With PBE+D3(BJ), we obtain for a sheet of SnSb2Se2Te2 [R3m] (2 ML) a mean distance to the nearest neighbour of 2.930 Å, a height between the outermost atoms of 23.93 Å and a mean spacing of the layers of 13.35 Å.
Calculations on the (001) surface plane of ZrS2 [P21/c] (9.3 Å thick layer) with PBEsol yield a mean distance to the nearest neighbour of 2.449 Å, a distance between the film's outermost nuclei of 8.711 Å and a shortest distance between two atoms of 2.354 Å.
Calculations on a sheet of In3GaSe4 [P21/m] (2 layers) with PBE+D3(BJ) yield a mean distance to the nearest neighbour of 2.588 Å, a height between the outermost atoms of 13.66 Å and a mean spacing of the layers of 8.345 Å.
Calculations on the (110) surface plane of Ca4ZnO5 [I4/m] (10.6 Å thick layer) with PBE yield a mean distance to the nearest neighbour of 2.212 Å, a distance between the film's outermost nuclei of 9.263 Å and a shortest distance between two atoms of 2.052 Å.
Calculations on the (11-20) surface of TaNbC2 [P-6m2] (7.4 Å film) with r2SCAN yield a mean distance to the nearest neighbour of 2.081 Å, a distance between the film's outermost nuclei of 6.068 Å and a shortest distance between two atoms of 2.007 Å.
With PBE, we obtain for the (010) surface plane of CoPtNi [Imm2] (9.1 Å thick layer) a mean distance to the nearest neighbour of 2.522 Å, a distance between the film's outermost nuclei of 7.268 Å and a shortest distance between two atoms of 2.483 Å.
Calculations on the (010) surface plane of BeCd4Se2Te3 [Cm] (8.7 Å thick layer) with r2SCAN yield a mean distance to the nearest neighbour of 2.534 Å, a distance between the film's outermost nuclei of 7.545 Å and a shortest distance between two atoms of 2.138 Å.
With PBEsol, we obtain for the (110) surface plane of L10 MnGa [P4/mmm] (11.3 Å thick layer) a mean distance to the nearest neighbour of 2.586 Å, a distance between the film's outermost nuclei of 9.826 Å and a shortest distance between two atoms of 2.554 Å.
Calculations on the (010) surface plane of NiCuAl [Imm2] (6.6 Å thick layer) with PBE yield a mean distance to the nearest neighbour of 2.461 Å, a distance between the film's outermost nuclei of 4.823 Å and a shortest distance between two atoms of 2.424 Å.
Calculations on the (110) surface plane of BeZnSe2 [I-42d] (7.8 Å thick layer) with PBE yield a mean distance to the nearest neighbour of 2.259 Å, a distance between the film's outermost nuclei of 6.354 Å and a shortest distance between two atoms of 2.165 Å.
With PBE, we obtain for the (001) surface of MgC2 [I4/mmm] (14.1 Å film) a mean distance to the nearest neighbour of 1.571 Å, a distance between the film's outermost nuclei of 12.55 Å and a shortest distance between two atoms of 1.259 Å.
Calculations on the (11-20) surface plane of C2Si [P3m1] (7.3 Å thick layer) with r2SCAN yield a mean distance to the nearest neighbour of 1.663 Å, a distance between the film's outermost nuclei of 6.196 Å and a shortest distance between two atoms of 1.416 Å.
Calculations on the (111) surface of Cs2PtI6 [Fm-3m] (13.0 Å film) with r2SCAN yield a mean distance to the nearest neighbour of 2.993 Å, a distance between the film's outermost nuclei of 9.809 Å and a shortest distance between two atoms of 2.698 Å.
With PBE, we obtain for the (110) surface plane of YPbPS [P4/mmm] (11.6 Å thick layer) a mean distance to the nearest neighbour of 2.810 Å, a distance between the film's outermost nuclei of 8.849 Å and a shortest distance between two atoms of 2.698 Å.
Calculations on the (010) surface of RhCo4 [Immm] (3.5 Å film) with PBEsol yield a mean distance to the nearest neighbour of 2.351 Å, a distance between the film's outermost nuclei of 1.976 Å and a shortest distance between two atoms of 2.324 Å.
With PBE, we obtain for the (11-20) surface plane of ordered Cd0.5Hg0.5S [R3m] (4.2 Å thick layer) a mean distance to the nearest neighbour of 2.485 Å, a distance between the film's outermost nuclei of 2.497 Å and a shortest distance between two atoms of 2.478 Å.
Calculations on the (111) surface plane of Rb2SbCl6 [Fm-3m] (11.7 Å thick layer) with r2SCAN yield a mean distance to the nearest neighbour of 2.738 Å, a distance between the film's outermost nuclei of 8.762 Å and a shortest distance between two atoms of 2.511 Å.
Calculations on the (100) surface plane of ordered ZnSe0.5Te0.5 [Pmn21] (4.1 Å thick layer) with PBEsol yield a mean distance to the nearest neighbour of 2.419 Å, a distance between the film's outermost nuclei of 2.727 Å and a shortest distance between two atoms of 2.368 Å.
Calculations on the (010) surface of Sc4InN5 [Immm] (6.8 Å film) with PBE yield a mean distance to the nearest neighbour of 2.224 Å, a distance between the film's outermost nuclei of 4.640 Å and a shortest distance between two atoms of 2.181 Å.
Calculations on the (11-20) surface plane of HfMoN2 [P-6m2] (3.6 Å thick layer) with PBE yield a mean distance to the nearest neighbour of 2.044 Å, a distance between the film's outermost nuclei of 2.421 Å and a shortest distance between two atoms of 2.020 Å.
With PBE, we obtain for a (10-10) film of CrSb (approximately 10 Å thick, with As on the outermost Sb sites) a mean distance to the nearest neighbour of 2.656 Å, a height between the outermost atoms of 8.562 Å and a distance from a replaced site to the nearest atom of the rest of the film of 2.572 Å.
With PBEsol, we obtain for the (111) surface of L12 AgPt3 [Pm-3m] (6.8 Å film) a mean distance to the nearest neighbour of 2.751 Å, a distance between the film's outermost nuclei of 4.968 Å and a shortest distance between two atoms of 2.741 Å.
With PBE, we obtain for the (0001) surface plane of Fe3Co2 [R-3m] (8.2 Å thick layer) a mean distance to the nearest neighbour of 2.363 Å, a distance between the film's outermost nuclei of 7.005 Å and a shortest distance between two atoms of 2.278 Å.
Calculations on the (11-20) surface plane of Y3C2Br [P-3m1] (3.6 Å thick layer) with LDA yield a mean distance to the nearest neighbour of 2.298 Å, a distance between the film's outermost nuclei of 2.262 Å and a shortest distance between two atoms of 2.151 Å.